Within DFT-HSE06, a film, in (100) orientation, of Ta₂WMn (approximately 9 Å thick, {110} in cubic notation, with rhenium replacing the outermost manganese) is found to have an electronic density of states near the Fermi level (within about 0.2 eV) of 0.530 states/eV per atom.
The (010) surface of Y2NiGe6 in Amm2 (4.0 Å film) was studied in DFT-PBEsol, where its electronic density of states near the Fermi level (within about 0.2 eV) equals 0.536 states/eV per atom.